1. KAs4O6Cl [P6/mmm]: r2SCAN0 theoretical minimum vertical band gap 5.874 eV
2. orthorhombic Mg3S2Se [#71]: HSE06 hybrid DFT theoretical minimum vertical band gap 3.217 eV
3. tetragonal Cs2I4Se [#139]: HISS theoretical minimum vertical band gap 3.028 eV, shear modulus (VRH average) 4.01 GPa, isotropic Young's modulus in the Voigt–Reuss–Hill (VRH) scheme 10.05 GPa, elastic modulus C11 11.17 GPa, elastic modulus C12 3.62 GPa, elastic modulus C13 4.93 GPa
4. triclinic Ag2Hg2S5Sc2Te [#1]: HSE06 hybrid DFT theoretical minimum vertical band gap 1.601 eV